r²SCAN+rVV10 gives an isolated Mn adatom on Cu(110) a distance to the nearest Cu atom (at the easiest hop's saddle) of 2.38 Å, a height above the clean surface's outermost atom (at the easiest hop's saddle) of 1.25 Å, a Bader charge (at the easiest hop's saddle) of 0.61 e and a magnitude of its Hirshfeld spin moment (at the easiest hop's saddle) of 4.68 μB.